Computed values

Ba2Au3ZnGa4 (space group P-4m2); DFT (r2SCAN) (remark: metallic, and in good metals electrons carry most of the heat); bulk over shear modulus 3.72; longitudinal sound speed 3.16 km/s; transverse sound speed 1.41 km/s; mean sound speed 1.59 km/s; Debye temperature 167 K; minimum lattice thermal conductivity 0.42 W/(m K)